{"formula": "(11-20) Al2 As1 Ga1 P2 surface", "sg": "P3m1, trigonal", "case": "3.9 Å slab", "xc": "PBE", "ionisation energy [eV]": 5.57}
{"formula": "PbCdSeTe", "sg": "R3m", "case": "(11-20) surface, 4.4 Å film", "xc": "HSE06@PBE", "ionisation energy [eV]": 5.67}
{"formula": "(11-20) ordered Ga0.5Sc0.5N surface", "sg": "R3m, rhombohedral", "case": "8.3 Å slab", "xc": "PBEsol", "ionisation energy [eV]": 4.28}
{"formula": "Ag2ZnSnO4", "sg": "C2/m", "case": "(010) surface, 8.0 Å film", "xc": "HSE06", "remark": "doubtful: the step to a band edge, which was taken from another method's bands, may not hold here", "ionisation energy [eV]": 5.95}
{"formula": "(110) Hf1 S4 Sn1 surface", "sg": "Imma, orthorhombic", "case": "5.1 Å slab", "xc": "HSE06@PBE", "ionisation energy [eV]": 6.62}
{"formula": "CdP2", "sg": "Pna21", "case": "(010) surface, 5.5 Å film", "xc": "PBE", "ionisation energy [eV]": 4.47}
{"formula": "(11-20) B2 C1 S1 surface", "sg": "R3m, rhombohedral", "case": "8.7 Å slab", "xc": "WC", "ionisation energy [eV]": 4.75}
{"formula": "MgSiO3", "sg": "R3c", "case": "(11-20) surface, 4.8 Å film", "xc": "PBEsol+D3(BJ)", "ionisation energy [eV]": 6.23}
{"formula": "(11-20) ordered Li2S0.5Se0.5 surface", "sg": "R-3m, rhombohedral", "case": "10.4 Å slab", "xc": "PBE+D4", "ionisation energy [eV]": 5.33}
{"formula": "HgS (mercury sulfide)", "sg": "P6_3mc, hexagonal", "case": "(10-10)-oriented surface, 3.7 Å slab", "xc": "PBE", "ionisation energy [eV]": 5.49, "experiment": "HgS (phase not stated): ionisation energy 5.9 eV (photoelectric threshold)"}
{"formula": "(001) rock salt scandium nitride surface", "sg": "Fm-3m, cubic", "case": "9.0 Å slab", "xc": "optB88-vdW", "ionisation energy [eV]": 3.49}
{"formula": "(010) Al1 As2 Bi2 Ga3 surface", "sg": "Cm, monoclinic", "case": "10.8 Å slab", "xc": "PBE+D3", "ionisation energy [eV]": 4.52}
{"formula": "InGa2AlS6", "sg": "Cm", "case": "sheet, 1 layer", "xc": "vdW-DF2", "remark": "doubtful", "ionisation energy [eV]": 6.28}
{"formula": "MgAl2H8 (magnesium alanate)", "case": "free-standing 2D crystal", "xc": "PBE+D3(BJ)", "ionisation energy [eV]": 7.82}
{"formula": "(0001) α-gallium oxide surface", "case": "4.5 Å slab", "xc": "LDA", "ionisation energy [eV]": 6.41}
{"formula": "(100) Hf1 O4 V1 surface", "sg": "Cmmm, orthorhombic", "case": "6.5 Å slab", "xc": "PBEsol", "ionisation energy [eV]": 6.09}
{"formula": "1T-PtSSe", "case": "free-standing 2D crystal, 2-layer slab", "xc": "r2SCAN", "remark": "doubtful", "ionisation energy [eV]": 5.95}
{"formula": "(11-20) Al2 Ga1 In2 P5 surface", "sg": "R3m, rhombohedral", "case": "8.0 Å slab", "xc": "HSE06+D3(BJ)", "ionisation energy [eV]": 5.92}
{"formula": "(100) Ge1 O4 Zr1 surface", "sg": "Cmmm, orthorhombic", "case": "6.5 Å slab", "xc": "PBEsol", "ionisation energy [eV]": 7.95}
{"formula": "(010) ordered Hf0.5Ti0.5O2 surface", "sg": "P2_12_12, orthorhombic", "case": "7.6 Å slab", "xc": "r2SCAN", "ionisation energy [eV]": 6.78}
{"formula": "antifluorite Li2Se", "sg": "Fm-3m", "case": "(110) surface, 17.0 Å film", "xc": "RPBE", "ionisation energy [eV]": 4.95}
{"formula": "(10-10) Hf1 O6 Ta2 surface", "sg": "P-3m1, trigonal", "case": "6.3 Å slab", "xc": "r2SCAN", "ionisation energy [eV]": 4.99}
{"formula": "(0001) 4H-germanium surface", "case": "H-passivated thin film, t = 13.1 Å", "xc": "SCAN", "ionisation energy [eV]": 4.51}
{"formula": "S2 Se4 Sn3", "sg": "P-1, triclinic", "case": "free-standing 2D crystal, 1-layer slab", "xc": "HSE06@PBE", "ionisation energy [eV]": 6.76}